At the r²SCAN level, Ru4NiPdAl4 (space group Amm2, #38) shows an average distance between Pd and its 14 nearest neighbours of 2.782 Å.